- CaPbS6W2 (P4/mmm): GGA-PBEsol theoretical density 6.495 g/cm^3, ⟨dNN⟩ 2.514 Å, lattice parameter a 4.681 Å, lattice constant c 9.422 Å, avg. NN distance at the Pb site (12 neighbors) 3.294 Å
- HfO4Sn (Pmn21): GGA-PBEsol theoretical density 8.137 g/cm^3, ⟨dNN⟩ 2.069 Å, lattice parameter a 3.203 Å, unit-cell edge length b 9.592 Å, lattice constant c 4.799 Å, avg. NN distance at the Hf site (6 neighbors) 2.075 Å